Computed values

Compound & Space group & System & Functional & Remark & Result \\
\hline
MgTiS3 & P1 & +2.25% shear strain between [100] and [010] & r²SCAN & - & ΔE vs. the undeformed cell 0.944 meV atom⁻¹; shear stress τ 0.672 GPa \\
arsenic anhydride (As$_{2}$O$_{5}$) & Fdd2 & +2.4% biaxial strain in the (100) plane, other dimensions held & MACE-MPA-0 (machine-learned potential) & - & ΔE vs. the undeformed cell 2.855 meV atom⁻¹; mean in-plane stress (negative in compression) 1.070 GPa \\
Pt$_{3}$Co$_{3}$Fe$_{2}$ & P4mm & +1% uniaxial strain along [100], other dimensions held & EAM (force field) & - & ΔE vs. the undeformed cell 1.122 meV atom⁻¹; uniaxial stress σ (positive in tension) 2.888 GPa \\
C15 Zn$_{2}$Mg & Fd-3m & -2% biaxial strain in the (001) plane & PBE & doubtful & ΔE vs. the undeformed cell 6.598 meV atom⁻¹ \\
Ni$_{2}$BaAs$_{2}$ & C2/m & -2% biaxial strain in the (001) plane & CHGNet 0.3.0 (machine-learned potential) & - & ΔE vs. the undeformed cell 3.848 meV atom⁻¹; mean in-plane stress (negative in compression) -1.614 GPa \\
SnGeSe$_{2}$ & R-3m & +2.4% biaxial strain in the (0001) plane, other dimensions held & LDA & - & ΔE vs. the undeformed cell 11.65 meV atom⁻¹; mean in-plane stress (negative in compression) 3.174 GPa \\
rock salt magnesium selenide & Fm-3m & +2.4% biaxial strain in the (111) plane, other dimensions held & MACE-MPA-0 (machine-learned potential) & - & ΔE vs. the undeformed cell 10.83 meV atom⁻¹; mean in-plane stress (negative in compression) 3.294 GPa \\
ScInN2 & P4/mmm & +3.6% uniaxial strain along [110] & PBE & - & ΔE vs. the undeformed cell 9.867 meV atom⁻¹; uniaxial stress σ (positive in tension) 6.998 GPa \\
Ni$_{4}$CoRu$_{3}$ & P2/m & +3.38% shear strain between [001] and [010] & SevenNet-l3i5 (machine-learned potential) & - & ΔE vs. the undeformed cell 2.482 meV atom⁻¹; shear stress τ 1.961 GPa \\
BaSrHfZrO6 & R-3m & +1% uniaxial strain along [1-100] & PBEsol & - & ΔE vs. the undeformed cell 0.974 meV atom⁻¹; uniaxial stress σ (positive in tension) 2.341 GPa \\
SiGe & R-3m & +1% biaxial strain in the (0001) plane & GFN1-xTB (tight binding) & - & ΔE vs. the undeformed cell 2.104 meV atom⁻¹; mean in-plane stress (negative in compression) 1.464 GPa \\
zirconium(IV) silicate (ZrSiO$_{4}$) & F-43m & -1.5% biaxial strain in the (110) plane & SevenNet-0 (machine-learned potential) & - & ΔE vs. the undeformed cell 3.344 meV atom⁻¹; mean in-plane stress (negative in compression) -1.452 GPa \\
beta-GaS & P63/mmc & +0.75% uniaxial strain along [1-100] & PBE+D3(BJ) & - & ΔE vs. the undeformed cell 0.337 meV atom⁻¹; uniaxial stress σ (positive in tension) 0.756 GPa \\
Re3Te2Se2Br & - & sheet, +0.5% biaxial strain in its plane & PBEsol & - & ΔE vs. the undeformed cell 0.418 meV atom⁻¹; average in-plane stress σ$_{2D}$ (+ tensile, − compressive) 0.448 N/m \\
Ru2Rh3CoAl6 & Pmmm & -3% uniaxial strain along [001], other dimensions held & MACE-MPA-0 (machine-learned potential) & - & ΔE vs. the undeformed cell 14.39 meV atom⁻¹; uniaxial stress σ (positive in tension) -12.01 GPa \\
SnTiPb$_{2}$O$_{6}$ & Pmm2 & +1% biaxial strain in the (001) plane & SevenNet-0 (machine-learned potential) & - & ΔE vs. the undeformed cell 1.525 meV atom⁻¹; mean in-plane stress (negative in compression) 1.839 GPa \\
Hf$_{2}$S$_{2}$SeTe & P3m1 & +2.4% biaxial strain in the (0001) plane & PBE+D3(BJ) & - & ΔE vs. the undeformed cell 10.92 meV atom⁻¹; mean in-plane stress (negative in compression) 3.152 GPa \\
GeSiN$_{2}$O & Cc & +0.5% biaxial strain in the (100) plane & PBE & - & ΔE vs. the undeformed cell 0.376 meV atom⁻¹; mean in-plane stress (negative in compression) 1.152 GPa \\
LiC & Immm & +2.4% biaxial strain in the (001) plane & PBE+D3 & - & ΔE vs. the undeformed cell 4.908 meV atom⁻¹; mean in-plane stress (negative in compression) 2.862 GPa \\
Al$_{2}$Mg$_{3}$N$_{4}$ & C2/c & -0.75% biaxial strain in the (010) plane & PBEsol & - & ΔE vs. the undeformed cell 0.604 meV atom⁻¹; mean in-plane stress (negative in compression) -1.128 GPa \\
delafossite copper indium oxide & R-3m & +1.6% biaxial strain in the (10-10) plane & PET-MAD-S 1.6 (machine-learned potential) & - & ΔE vs. the undeformed cell 5.586 meV atom⁻¹; mean in-plane stress (negative in compression) 4.040 GPa \\
AlGa$_{3}$P$_{4}$ & Cm & +1.5% biaxial strain in the (001) plane & GFN1-xTB (tight binding) & - & ΔE vs. the undeformed cell 3.817 meV atom⁻¹; mean in-plane stress (negative in compression) 1.814 GPa \\
LuGaO3 & P63/mmc & +0.5% biaxial strain in the (0001) plane & PET-OMAD-S (machine-learned potential) & - & ΔE vs. the undeformed cell 0.518 meV atom⁻¹; mean in-plane stress (negative in compression) 1.325 GPa \\
SnHfO$_{4}$ & Cmmm & +2% biaxial strain in the (001) plane & PET-OMAD-S (machine-learned potential) & - & ΔE vs. the undeformed cell 9.665 meV atom⁻¹; mean in-plane stress (negative in compression) 6.098 GPa \\
AlScYN$_{3}$ & Imm2 & +3.6% biaxial strain in the (001) plane & PET-MAD-S 1.6 (machine-learned potential) & - & ΔE vs. the undeformed cell 37.87 meV atom⁻¹; mean in-plane stress (negative in compression) 13.84 GPa \\
NaMgSb & P4/nmm & -2.4% biaxial strain in the (001) plane & MS2 & - & ΔE vs. the undeformed cell 7.535 meV atom⁻¹; mean in-plane stress (negative in compression) -1.445 GPa \\
Ba2ZrTiO6 & P4/mmm & +3% uniaxial strain along [001] & PET-OMat-S (machine-learned potential) & - & ΔE vs. the undeformed cell 8.589 meV atom⁻¹; uniaxial stress σ (positive in tension) 6.209 GPa \\
Zr3GeO8 & Immm & +1% uniaxial strain along [010] & PET-MAD-S 1.6 (machine-learned potential) & - & ΔE vs. the undeformed cell 1.422 meV atom⁻¹; uniaxial stress σ (positive in tension) 3.835 GPa \\
B4 zinc monoxide & - & +3% shear strain between [11-20] and [0001] & Tersoff (force field) & - & ΔE vs. the undeformed cell 1.400 meV atom⁻¹; shear stress τ 1.232 GPa \\
WSSe & P-6m2 & -3% biaxial strain in the (0001) plane, other dimensions held & SevenNet-0+D3(BJ) (machine-learned potential) & - & ΔE vs. the undeformed cell 28.15 meV atom⁻¹; mean in-plane stress (negative in compression) -8.319 GPa \\
ditantalum pentoxide (Ta$_{2}$O$_{5}$) & Cmmm & -2% biaxial strain in the (100) plane & PET-OMAD-S (machine-learned potential) & - & ΔE vs. the undeformed cell 16.95 meV atom⁻¹; mean in-plane stress (negative in compression) -9.892 GPa \\
MnVAs & P4/nmm & +0.75% biaxial strain in the (100) plane & PET-OMat-S (machine-learned potential) & - & ΔE vs. the undeformed cell 0.751 meV atom⁻¹; mean in-plane stress (negative in compression) 1.060 GPa \\